First-principles data

tetragonal MnS (I-4m2, tetragonal), biaxially strained by +1% in the (001) plane by DFT-PBEsol => largest local spin magnetic moment μ_spin 3.771 μB, total energy per atom referenced to zero strain 0.608 meV atom⁻¹, average of the two in-plane principal stresses (tension taken as positive) 0.600 GPa [lab value: unstrained MnS (α, Fm-3m): ordered moment 5 μB (for Mn, low temperature, neutron diffraction)]
trigonal GaSbP2 (P3m1, trigonal), lattice fixed to that of GaAlP2 by DFT-r2SCAN => N(E) within ~0.2 eV of EF 0.401 states/eV per atom
trigonal ScCu2InO4 (P-3m1, trigonal) by MACE-MPA-0 (machine-learned potential) => VRH shear modulus G 36.16 GPa, aggregate Young's modulus Y (VRH) 98.80 GPa, stiffness matrix element C11 175.5 GPa, stiffness matrix element C12 71.14 GPa, stiffness matrix element C13 86.01 GPa, stiffness matrix element C33 316.2 GPa
body-centered cubic Au by WC => average electron speed at the Fermi level 14.03 10⁵ m/s
monoclinic ordered PtGe0.25Si0.75 (Pm, monoclinic) by DFT-PBE => N(E) within ~0.2 eV of EF 0.252 states/eV per atom
In4PAs2Sb (Pm) by DFT-PBE (remark: without LO-TO splitting) => highest Γ-point phonon frequency 280 cm⁻¹
trigonal TaZr2C2Si (P3m1, trigonal) by DFT-PBEsol => volumetric mass density 8.209 g/cc, mean nearest-neighbor separation 2.332 Å, cell length a 3.246 Å, c lattice constant 18.42 Å, avg. 1NN shell distance (Zr site) 2.289 Å
Al2NP (P3m1) by PET-OMAD-S (machine-learned potential) => stiffness matrix element C11 160.4 GPa, stiffness matrix element C12 85.33 GPa, stiffness matrix element C13 84.90 GPa, stiffness matrix element C33 212.1 GPa, stiffness matrix element C44 -1.81 GPa
Co2B (I4/mcm), +3% biaxial strain in the (001) plane, other dimensions held by DFT-PBE (remark: doubtful) => total energy per atom referenced to zero strain 28.17 meV atom⁻¹
cubic Nb3Ga (Pm-3m, cubic) by DFT-PBE (remark: doubtful) => average electron speed at the Fermi level 3.202 10⁵ m/s
Co11Pd3 (P3m1) by DFT-PBEsol => E_f 0.08 eV atom⁻¹
trigonal ordered In0.5Al0.5As0.5Sb0.5 (P3m1, trigonal), biaxially strained by +1.5% in the (10-10) plane by DFT (LDA) => mean atomic volume 28.5 Å3/atom
monoclinic ordered Zr0.25Ti0.75O2 (P2, monoclinic), at a pressure of 10 GPa by GFN1-xTB (tight binding) (remark: doubtful: it relaxed to a cell whose proportions differ from the given one's by over 8%; without LO-TO splitting) => highest Γ-point phonon frequency 755 cm⁻¹
orthorhombic FeSb2 (Pnnm, orthorhombic) by DFT-PBE (remark: doubtful) => N(E) within ~0.4 eV of EF 0.660 states/eV per atom, spin polarization P close to the Fermi level -49.56 %
Hg2Nb2O7 (Fd-3m), -0.5% biaxial strain in the (001) plane by DFT-PBEsol => mean atomic volume 12.9 Å3/atom
monoclinic Hf2NbVN4 (C2/m, monoclinic), +1.6% strain applied along the [010] axis by SevenNet-l3i5 (machine-learned potential) => total energy per atom referenced to zero strain 2.061 meV atom⁻¹, applied uniaxial stress (σ > 0 for tension) 3.847 GPa